DFT results

- clean rutile SnO2 (110) surface, ordered monolayer of the phosphonic acid C6H6F9O3P (R-PO(OH)2 → RPO3H* + H*, R = 1H,1H,2H,2H-perfluorohexyl, H* on a surface anion), coverage 1.86 molecules nm⁻², 2 per surface cell: BEEF-vdW on rev-vdW-DF2 geometries (remark: not checked against measurements; sensitive to the slab's thickness; protons moved, so the layer isn't quite the equation's product) reaction energy per molecule (from the uncoated surface and the gas, negative if favourable) -3.67 eV
- bare tetragonal SrTiO3(001), TiO2-ended, ordered monolayer of the phosphonic acid C10H6F17O3P (R-PO(OH)2 → RPO3H* + H*, R = 1H,1H,2H,2H-perfluorodecyl, H* on a surface anion), coverage 3.3 molecules nm⁻², 1 per surface cell: optB88-vdW on rev-vdW-DF2 geometries (remark: not checked against measurements) reaction energy per molecule (from the uncoated surface and the gas, negative if favourable) -4.34 eV
- Si(111), with one OH on each top Si atom, ordered monolayer of the aminosilane C16H37NSi (O-H* + R-SiMe2(NMe2) → O-SiMe2R* + HNMe2, R = dodecyl), 2.23 molecules per nm², 2 per cell: rev-vdW-DF2 (remark: not checked against measurements) reaction energy per molecule (from the uncoated surface and the gas, negative if favourable) -1.55 eV, reaction energy per area (from the uncoated surface and the gas, negative if favourable) -3.5 eV/nm²
- bare RuAl(110), ordered monolayer of the phosphonic acid C11H25O3P (R-PO(OH)2 → RPO3H* + ½ H2, R = undecyl), 3.99 molecules per nm², 1 per cell: r²SCAN+rVV10 on rev-vdW-DF2 geometries (remark: not checked against measurements; r2SCAN+rVV10's magnetism here may be an artefact) reaction energy per molecule (from the uncoated surface and the gas, negative if favourable) -2.87 eV, work function of the uncoated surface 4.80 eV
- bare Ru(10-10) substrate, ordered monolayer of the amine C12H27N (R-NH2 → RNH2*, R = dodecyl), coverage 3.49 molecules nm⁻², 2 per surface cell: BEEF-vdW on rev-vdW-DF2 geometries (remark: not checked against measurements) reaction energy per molecule (from the uncoated surface and the gas, negative if favourable) -1.62 eV, work function of the uncoated surface 4.96 eV
- bare Ni(111), ordered monolayer of the phosphonic acid C12H27O3P (R-PO(OH)2 → RPO3* + H2, R = dodecyl), 3.21 molecules per nm², 1 per cell: rev-vdW-DF2 (remark: not checked against measurements) reaction energy per molecule (from the uncoated surface and the gas, negative if favourable) -1.66 eV, reaction energy per area (from the uncoated surface and the gas, negative if favourable) -5.3 eV/nm², work function of the uncoated surface 5.38 eV
- bare (110) surface of NiAl, ordered monolayer of the thiol C12H23F3S (R-SH → RS* + ½ H2, R = 12,12,12-trifluorododecyl), coverage 2.89 molecules nm⁻², 1 per surface cell: rev-vdW-DF2 (remark: not checked against measurements) reaction energy per molecule (from the uncoated surface and the gas, negative if favourable) -2.20 eV, reaction energy per area (from the uncoated surface and the gas, negative if favourable) -6.3 eV/nm², work function of the uncoated surface 4.92 eV
- clean monoclinic HfO2(001), ordered monolayer of the phosphonic acid C6H2F5O3P (R-PO(OH)2 → RPO3H* + H*, R = pentafluorophenyl, H* on a surface anion), coverage 1.9 molecules nm⁻², 1 per surface cell: r²SCAN+rVV10 on rev-vdW-DF2 geometries (remark: not checked against measurements; the surface may rebuild to a lower form; protons moved, so the layer isn't quite the equation's product; includes a rearrangement of the surface; the reference surface relaxed to a lower form) reaction energy per molecule (from the uncoated surface and the gas, negative if favourable) -5.06 eV
- bare θ-TaN(0001), ending in Ta, ordered monolayer of the thiol C10H5F17S (R-SH → RS* + ½ H2, R = 1H,1H,2H,2H-perfluorodecyl), coverage 3.36 molecules nm⁻², 1 per surface cell: BEEF-vdW on rev-vdW-DF2 geometries (remark: not checked against measurements; the uncoated surface has a lower, rebuilt form) reaction energy per molecule (from the uncoated surface and the gas, negative if favourable) -3.41 eV
- bare Pd(111) substrate, ordered monolayer of the phosphonic acid C10H6F17O3P (R-PO(OH)2 → RPO3H* + ½ H2, R = 1H,1H,2H,2H-perfluorodecyl), coverage 2.54 molecules nm⁻², 1 per surface cell: optB88-vdW on rev-vdW-DF2 geometries (remark: not checked against measurements; r2SCAN+rVV10's magnetism here may be an artefact; without spin, though the layer may be magnetic) reaction energy per molecule (from the uncoated surface and the gas, negative if favourable) -2.08 eV
- bare Ti(0001), ordered monolayer of the amine C18H39N (R-NH2 → RNH2*, R = octadecyl), 4.49 molecules per nm², 1 per cell: rev-vdW-DF2 (remark: not checked against measurements; r2SCAN+rVV10's magnetism here may be an artefact; without spin, though the layer may be magnetic) reaction energy per molecule (from the uncoated surface and the gas, negative if favourable) -2.54 eV, reaction energy per area (from the uncoated surface and the gas, negative if favourable) -11.4 eV/nm²
- bare (100) surface of TiN, ordered monolayer of the carboxylic acid C12H22O2 (R-COOH → RCOO* + ½ H2, R = undec-10-enyl), coverage 3.74 molecules nm⁻², 1 per surface cell: r²SCAN+rVV10 on rev-vdW-DF2 geometries (remark: not checked against measurements) reaction energy per molecule (from the uncoated surface and the gas, negative if favourable) -3.39 eV, work function of the uncoated surface 2.80 eV